First-principles data

Q: What does HSE give for CaAgPO4 [I-4]?
A: The calculated bandgap energy is 4.09 eV.

Task: estimate the MS2 result for ordered HfTe$_{1.5}$Se$_{0.5}$ [Cm].
Answer: calculated bandgap energy 0.00 eV